Computed values

According to HISS, Ti2Nb2Mo2CoCu (P-4m2) (remark: doubtful: it includes the strain energy of another functional's geometry) has an energy of mixing ΔE_mix (reference states: TiNbMoCo and TiNbMoCu, both in space group F-43m) of -94.26 meV/atom.